{"formula": "orthorhombic Pb3TeO4I2(010) slab", "sg": "Amm2, #38", "case": "5.7 Å thick", "xc": "r2SCAN+rVV10", "specific surface energy [J/m²]": 0.56}
{"formula": "orthorhombic Cd7S3Se2Te2", "sg": "Imm2, #44", "case": "Br substituting for Te, 1 of 4 replaced", "xc": "SevenNet-0 (machine-learned potential)", "substitution energy E_sub [eV]": -0.66}
{"formula": "CoPt3", "sg": "I4/mmm", "case": "(100) surface, 3.8 Å film", "xc": "r²SCAN", "specific surface energy [J/m²]": 2.08}
{"formula": "trigonal calcium magnesium oxide (Ca2MgO3)", "sg": "P-3m1, #164", "xc": "GGA-PBEsol", "lowest zone-center optical phonon frequency (negative if imaginary) [cm-1]": 162.4}
{"formula": "cubic Rh2CuAl intermetallic", "sg": "Fm-3m, #225", "case": "Zn substituting for Cu, 1 of 8 replaced", "xc": "SevenNet-0 (machine-learned potential)", "substitution energy E_sub [eV]": -0.92}
{"formula": "ScPt4Al3", "sg": "R-3m", "case": "neutral Pt-on-Sc antisite, 32-atom cell", "xc": "r²SCAN", "DOS within ~0.4 eV of E_F [states/eV per atom]": 0.295}
{"formula": "hexagonal CrRh3 intermetallic", "sg": "P6_3/mmc, #194", "case": "(0001) face, 8.4 Å thick", "xc": "PET-OMat-S (machine-learned potential)", "specific surface energy [J/m²]": 2.16}
{"formula": "H2PbAlO2F3", "sg": "P-1", "case": "(010) surface, 11.6 Å film", "xc": "BEEF-vdW", "remark": "doubtful: it includes the strain energy of another functional's geometry", "specific surface energy [J/m²]": 0.47}
{"formula": "hexagonal copper germanide (Cu3Ge)", "sg": "P6_3/mmc, #194", "case": "neutral missing Ge atom, 24-atom supercell, Cu-rich conditions", "xc": "optPBE-vdW", "formation energy E_f [eV]": 0.99}
{"formula": "double perovskite Sr2IrCuO6", "xc": "HSE", "remark": "not the ground state; doubtful", "computed energy gap [eV]": 0.89}
{"formula": "monoclinic yttrium nickel silicide (Y2NiSi2)", "sg": "C2/m, #12", "xc": "WC", "computed energy gap [eV]": 0.00}
{"formula": "trigonal NiAuIn2 intermetallic", "sg": "P-3m1, #164", "case": "(10-10) face, 3.6 Å thick", "xc": "r²SCAN", "mean nearest-neighbour distance [angstrom]": 2.580, "height difference between the highest and lowest nuclei in the film [angstrom]": 2.019, "separation of the closest pair of atoms [angstrom]": 2.572}
{"formula": "orthorhombic copper oxide (Cu2O3)", "sg": "Fdd2, #43", "case": "(110) face, 11.2 Å thick", "xc": "LDA", "remark": "doubtful: it includes the strain energy of another functional's geometry", "specific surface energy [J/m²]": 1.69}
{"formula": "orthorhombic Hf3Rh2CuGaAl2(010) slab", "sg": "Amm2, #38", "case": "6.2 Å thick", "xc": "HISS", "remark": "doubtful", "DOS within ~0.2 eV of E_F [states/eV per atom]": 0.634}
{"formula": "monoclinic potassium lead zirconium selenide (K2PbZrSe4)", "sg": "P2/m, #10", "xc": "r²SCAN", "lattice parameter a [angstrom]": 7.463, "lattice constant b [angstrom]": 4.139, "c-axis lattice parameter [angstrom]": 7.873}
{"formula": "monoclinic SbSeO", "sg": "C2, #5", "case": "2D form, 1 monolayer", "xc": "GGA-PBEsol", "directionally averaged hole effective mass (harmonic mean) [m0]": 0.272}
{"formula": "TiV2Mo intermetallic", "case": "thin film exposing the (110) face, ~9 Å thick, outermost Ti replaced by Ta", "xc": "HISS", "computed energy gap [eV]": 0.00}
{"formula": "trigonal LaSc2NO2", "sg": "P-3m1, #164", "case": "neutral missing La atom, simulation box of 54 atoms", "xc": "r²SCAN", "average nearest-neighbor outward relaxation at the defect site [angstrom]": 0.032, "largest host-atom relaxation distance [angstrom]": 0.042}
{"formula": "CaRuRhC2", "sg": "I-4m2", "case": "(100) surface, 11.1 Å film", "xc": "r2SCAN+SOC", "work function [eV]": 4.70}
{"formula": "rhombohedral Ta3W2Mo3 intermetallic", "sg": "R-3m, #166", "case": "Sc substituting for Ta, 1 of 12 replaced", "xc": "HSE", "DOS within ~0.4 eV of E_F [states/eV per atom]": 0.552}
{"formula": "monoclinic copper silver bismuth oxide (Cu3AgBi2O6)", "sg": "P2_1/c, #14", "xc": "GGA-PBEsol", "V/N [Å3/atom]": 13.6}
{"formula": "rhombohedral Mg2In3 intermetallic", "sg": "R-3m, #166", "case": "(0001) face, 12.2 Å thick", "xc": "r2SCAN+rVV10", "DOS within ~0.2 eV of E_F [states/eV per atom]": 0.504}
{"formula": "tetragonal copper oxide (CuO)", "sg": "P4_2/mmc, #131", "case": "P substituting for O, 5% P-doped", "xc": "LDA", "DOS within ~0.4 eV of E_F [states/eV per atom]": 0.500}
{"formula": "hexagonal vanadium selenide (VSe2)", "sg": "P-6m2, #187", "case": "2D form, 1 monolayer", "xc": "r2SCAN+D3(BJ)", "computed energy gap [eV]": 0.65}
{"formula": "trigonal Fe3Co2Pt intermetallic", "sg": "P-3m1, #164", "xc": "GGA-PBEsol", "DOS within ~0.2 eV of E_F [states/eV per atom]": 1.054, "spin polarization near E_F [%]": -72.88, "elastic stiffness c11 [GPa]": 351.9, "elastic stiffness c12 [GPa]": 160.2, "elastic stiffness c13 [GPa]": 132.8, "elastic stiffness c33 [GPa]": 385.6}
{"formula": "monoclinic Ga6Te3SeS2", "sg": "Cm, #8", "case": "2D form, 1 monolayer", "xc": "LDA", "remark": "doubtful", "VBM depth below vacuum [eV]": 5.47}
{"formula": "monoclinic CaZnTeO5", "sg": "C2/c, #15", "case": "Ga substituting for Zn, 1 of 4 replaced", "xc": "HSE", "remark": "doubtful: it includes the strain energy of another functional's geometry", "substitution energy E_sub [eV]": 0.38}
{"formula": "hexagonal MgScAu2 intermetallic", "sg": "P6_3/mmc, #194", "xc": "GGA-PBEsol", "remark": "without LO-TO splitting", "highest Γ-point phonon frequency [cm-1]": 298}
{"formula": "cubic hafnium vanadium fluoride (HfVF6)", "sg": "Fm-3m, #225", "case": "Nb substituting for vanadium, 1 of 4 replaced", "xc": "r²SCAN", "lattice parameter a [angstrom]": 8.202, "doped-site bond distance d_avg, averaged over the 6 nearest neighbours [angstrom]": 2.129, "relative change in volume per atom [%]": 2.903}
{"formula": "VMoPtNi", "sg": "Pmmm", "xc": "GGA-PBEsol", "DOS within ~0.4 eV of E_F [states/eV per atom]": 0.861}
{"formula": "rhombohedral chromium molybdenum vanadium oxide (Cr2MoVO6)", "sg": "R3, #146", "case": "neutral missing vanadium atom, simulation box of 40 atoms", "xc": "HSE", "DOS within ~0.4 eV of E_F [states/eV per atom]": 0.009, "net spin magnetization integrated over the cell [μ_B]": 9, "maximum local spin moment [μ_B]": 2.504}
{"formula": "hexagonal Mg5Zn intermetallic", "sg": "P-6m2, #187", "case": "(11-20) face, 4.7 Å thick", "xc": "LDA", "remark": "doubtful", "DOS within ~0.2 eV of E_F [states/eV per atom]": 0.607}